First-principles data

Ta2MoO6 (space group P2/m) by r2SCAN+U → theoretical band gap 0.23 eV
Fe3CoRh4 (space group P4/mmm) by r²SCAN → incompressibility 213 GPa
LaAg8Te6 (space group R-3) by r2SCAN+rVV10 → crystallographic density D_x 7.47 g/cm3, energy relative to competing phases 44 meV per atom, E_coh per atom 3.32 eV/atom, total density of states (TDOS) at E_F 0.35 per eV per atom
CaPd2Sn (space group Fm-3m) by r²SCAN → formation enthalpy -0.70 eV/atom